First-principles data

With PBEsol, we obtain for Cr2MnS4 (C2/m) a unit-cell edge length a of 12.43 angstrom, a lattice parameter b of 3.412 angstrom, a c-axis lattice parameter of 5.927 angstrom, a ρ of 4.313 g cm⁻³, an average nearest-neighbor distance ⟨dNN⟩ of 2.346 angstrom and a cell angle beta (conventional cell) of 118.4 deg.

With PBEsol, we obtain for HfMnO6Sr2 (P4/mmm) (at a pressure of 10 GPa) (remark: not the ground state) a unit-cell edge length a of 3.920 angstrom, a c-axis lattice parameter of 7.669 angstrom, a ρ of 7.111 g cm⁻³, an average nearest-neighbor distance ⟨dNN⟩ of 2.054 angstrom, a minimum first-shell distance around Mn of 1.807 angstrom and a maximum distance from Mn to its first-shell neighbors of 1.960 angstrom.

Calculations on Mg2AsCl (R3m) (+3% biaxial strain in the (0001) plane) with PBEsol yield a unit-cell edge length a of 4.497 angstrom, a c-axis lattice parameter of 17.93 angstrom, a ρ of 2.523 g cm⁻³, an average nearest-neighbor distance ⟨dNN⟩ of 2.559 angstrom, a minimum first-shell distance around Cl of 2.658 angstrom and a maximum distance from Cl to its first-shell neighbors of 2.679 angstrom.

With PBE, we obtain for GeN4Si2 (I-42d) a unit-cell edge length a of 6.606 angstrom, a c-axis lattice parameter of 6.699 angstrom, a ρ of 4.199 g cm⁻³ and an average nearest-neighbor distance ⟨dNN⟩ of 1.774 angstrom.

With r2SCAN, we obtain for C3GeSi4 (Amm2) a unit-cell edge length a of 3.207 angstrom, a lattice parameter b of 6.662 angstrom, a c-axis lattice parameter of 9.442 angstrom, a ρ of 3.639 g cm⁻³ and an average nearest-neighbor distance ⟨dNN⟩ of 1.957 angstrom.

Calculations on CHf5N4 (R-3m) ([1-100] axis strained uniaxially by -1.5%) with PBE yield a unit-cell edge length a of 3.194 angstrom, a c-axis lattice parameter of 39.58 angstrom, a ρ of 13.56 g cm⁻³, an average nearest-neighbor distance ⟨dNN⟩ of 2.254 angstrom, a minimum first-shell distance around N of 2.248 angstrom and a maximum distance from N to its first-shell neighbors of 2.320 angstrom.

With PBE, we obtain for S7SeZn8 (P3m1) a unit-cell edge length a of 3.871 angstrom, a c-axis lattice parameter of 25.32 angstrom, a ρ of 4.177 g cm⁻³, an average nearest-neighbor distance ⟨dNN⟩ of 2.362 angstrom, a minimum first-shell distance around Zn of 2.347 angstrom and a maximum distance from Zn to its first-shell neighbors of 2.473 angstrom.

With PBE, we obtain for Cd4Mn2Se3Te3 (Pm) (-2.4% biaxial strain parallel to (001)) a unit-cell edge length a of 7.558 angstrom, a lattice parameter b of 4.377 angstrom, a c-axis lattice parameter of 11.11 angstrom, a ρ of 5.328 g cm⁻³, an average nearest-neighbor distance ⟨dNN⟩ of 2.655 angstrom and a minimum first-shell distance around Te of 2.710 angstrom.